Simulation summary

| crystal | symmetry | case | method | calculated band gap [eV] | lab value |
|---|---|---|---|---|---|
| ZrFe2Ir5 | I4/mmm | - | r2SCAN meta-GGA | 0.00 | - |
| tetragonal NaHF₂ (sodium bifluoride) | I4/m | - | DFT (PBE) | 6.44 | - |
| NiBe5C | P4/mmm | - | DFT (PBE) | 0.00 | - |
| rhombohedral Mg₃Ni₄O₈ (magnesium nickel oxide) | R3̄m | - | r2SCAN+U | 1.38 | - |
| orthorhombic KLaOs₄P₄ (potassium lanthanum osmium phosphide) | Cmmm | - | r2SCAN+rVV10 | 0.00 | - |
| tetragonal RbCuCd(CN)₄ | I4̄m2 | - | r2SCAN meta-GGA | 2.63 | - |
| orthorhombic GeO₂ (germanium dioxide) | Imma | - | HSE06 hybrid DFT | 4.62 | GeO2 (rutile, P42/mnm): band gap = 4.68 eV |
| orthorhombic SiHCl₃ | Pnma | start: r²SCAN | GW (G0W0@r2SCAN) | 9.80 | - |